monoclinic HfZr2TiN4 (No. 10) (+3.6% equibiaxial strain in (001), other strain components zero) was studied in r²SCAN, where its density of states within about 0.2 eV of the Fermi level equals 0.406 states/eV per atom, its energy relative to the unstrained cell equals 51.27 meV/atom and its mean in-plane stress, positive in tension equals 18.99 GPa.
In experiments on CoFe (Pm-3m), the ordered moment is 3.05 μB (ordered CsCl type, for Fe, approximate). Within PW91, B2 CoFe (No. 221) is found to have a density of states within about 0.2 eV of the Fermi level of 0.715 states/eV per atom, a mean Fermi velocity of 3.483 10⁵ m/s, a spin polarisation near the Fermi level of -60.09 % and a largest spin moment on one atom of 2.805 μB.
Within TPSS, orthorhombic ZrNbSiGe (No. 25) (external pressure of 12 GPa) is found to have a density of states within about 0.2 eV of the Fermi level of 0.439 states/eV per atom.
Within PBEsol, hexagonal strontium digallide (No. 191) is found to have a density of states within about 0.2 eV of the Fermi level of 0.437 states/eV per atom and a mean Fermi velocity of 5.632 10⁵ m/s.